Computed values

Task: estimate the r2SCAN+rVV10 result for the reaction C6H5S* + H2O → PhSH + OH* at a full inhibitor layer of benzenethiol (bound by PhSH + OH* → C6H5S* + H2O; 4.2 per nm²) on amorphous HfO2 with 6.7×10¹⁴ OH/cm² (1.19 nm² surface unit cell) (remark: one patch of a glass that a learned potential made).
Answer: length of the new O-Hf bond in the product 2.20 angstrom